formula, functional, remark, result
single Mg dopant replacing a host atom 4.4 Å under the Mo(110) surface, rev-vdW-DF2, -, height of Mg relative to the top atomic plane of the clean surface -4.38 Å; off-centre displacement of the magnesium atom 0.01 Å; shortest Mg–Mo distance 2.77 Å; Mg Bader charge 1.47 e; maximum host-atom displacement Δr_max 0.05 Å
Mg in place of one Al atom 5.3 Å below the Al-terminated Al3Ta(110) surface, rev-vdW-DF2, -, height of Mg relative to the top atomic plane of the clean surface -5.33 Å; off-centre displacement of the magnesium atom 0.01 Å; shortest Mg–Al distance 2.72 Å; shortest Mg–Ta distance 2.91 Å; Mg Bader charge 1.45 e; maximum host-atom displacement Δr_max 0.05 Å
single Mg dopant replacing a host atom 2.2 Å under the Ta(110) surface, rev-vdW-DF2, "run without spin, though it may be magnetic", height of Mg relative to the top atomic plane of the clean surface -2.26 Å; off-centre displacement of the magnesium atom 0.02 Å; shortest Mg–Ta distance 2.87 Å; Mg Bader charge 1.45 e; maximum host-atom displacement Δr_max 0.07 Å